Simulation summary

DFT (r2SCAN) gives tetragonal SrNi<sub>2</sub>Si<sub>2</sub> (space group I4/mmm) (-2.4% (001) biaxial strain) a softest optical mode frequency at q = 0 (negative if unstable) of 139.8 1/cm.
DFT (PBEsol) gives orthorhombic MgGa<sub>2</sub>SnN<sub>4</sub> (space group Pmm2) a softest optical mode frequency at q = 0 (negative if unstable) of 128.2 1/cm.
DFT-LDA predicts that cubic Ta<sub>3</sub>Se (space group Pm-3n) has a softest optical mode frequency at q = 0 (negative if unstable) of 84.66 1/cm.
hybrid DFT (HSE06) predicts that tetragonal ZrIr<sub>2</sub>Ga (space group I4/mmm) has a softest optical mode frequency at q = 0 (negative if unstable) of 126.8 1/cm.
DFT (PBEsol) predicts that Cu3AgIn (space group Cm) (at 5 GPa) has a softest optical mode frequency at q = 0 (negative if unstable) of 102.9 1/cm.
hybrid DFT (HSE06) predicts that La2Pt (space group I4/mcm) has a softest optical mode frequency at q = 0 (negative if unstable) of 27.12 1/cm.
hybrid DFT (HSE06) gives tetragonal CaAuHg<sub>3</sub> (space group I4mm) (in the CaAuZn<sub>3</sub> lattice) a softest optical mode frequency at q = 0 (negative if unstable) of 30.90 1/cm.
DFT (r2SCAN) gives monoclinic GeSi<sub>3</sub> (space group P2/m) a softest optical mode frequency at q = 0 (negative if unstable) of 89.57 1/cm, a mean κ<sub>lat</sub> (T = 300 K) of 64.26 W/m·K and an average lattice thermal conductivity of the isotopically pure crystal at 300 K of 72.56 W/m·K. Experiment gives Si0.75Ge0.25 (alloy, amorphous) a thermal conductivity of 0.76 W/(m K) (film, differential 3-omega).
DFT (r2SCAN) predicts that La3NiAg2 (space group P4/mmm) has a softest optical mode frequency at q = 0 (negative if unstable) of 26.37 1/cm.
DFT (PBEsol) predicts that tetragonal KMnSe<sub>2</sub> (space group I-4m2) has a softest optical mode frequency at q = 0 (negative if unstable) of 76.07 1/cm.
DFT (PBEsol) gives trigonal SrCaAg<sub>2</sub>Ga<sub>2</sub> (space group P-3m1) a softest optical mode frequency at q = 0 (negative if unstable) of 65.04 1/cm.
PET-OMAD-S (machine-learned potential) gives rhombohedral Ga<sub>3</sub>B<sub>2</sub>P<sub>3</sub>Sb<sub>2</sub> (space group R3m) (+1% (0001) biaxial strain) a softest optical mode frequency at q = 0 (negative if unstable) of 36.41 1/cm.
DFT (PBEsol) gives NbCr2C2N (space group Amm2) (on the lattice of NbW2C2N) a softest optical mode frequency at q = 0 (negative if unstable) of 192.3 1/cm.
DFT (r2SCAN) gives orthorhombic TiNb<sub>2</sub> (space group Cmmm) a softest optical mode frequency at q = 0 (negative if unstable) of 93.77 1/cm.
PET-OMAD-S (machine-learned potential) gives monoclinic ZrNbVN<sub>3</sub> (space group Cm) a softest optical mode frequency at q = 0 (negative if unstable) of 202.8 1/cm.
HSE06+D3(BJ) predicts that YPSe4 (space group P-1) (at 0.5 GPa) has a softest optical mode frequency at q = 0 (negative if unstable) of 58.40 1/cm.